Computed values

Q: What does r2SCAN+rVV10 give for lone Ta adatom on a suspended 1H-MoS2 sheet, one layer thick, strained 2% in biaxial tension, with two nearest S vacancies on opposite surfaces (at the saddle point for penetration through the sheet)?
A: The deformation energy of the sheet is 3.67 eV.

Q: What does r2SCAN+rVV10 give for Zr adatom on free-standing O-doped 1H-MoSe2 monolayer (one upper-face Se replaced by O) (at the saddle point for penetration through the sheet) (remark: the top is a crossing of two electronic states; the highest hop lies on one face, not in the crossing)?
A: The deformation energy of the sheet is 1.01 eV.

Q: What does r2SCAN+rVV10 give for Ca single atom on free-standing 1L 1T-PtSe2 with one V_Pt (at the saddle point for penetration through the sheet)?
A: The deformation energy of the sheet is 1.48 eV.